At the r2SCAN+rVV10//rev-vdW-DF2 level, the reaction H2* + Cl* → HCl* + H* on Al/Ni-terminated NiAl(110) precovered with 8.5 Cl per nm² (A = 0.94 nm²) (remark: not checked against measurements) shows a reaction energy (each species adsorbed separately) of 0.28 eV.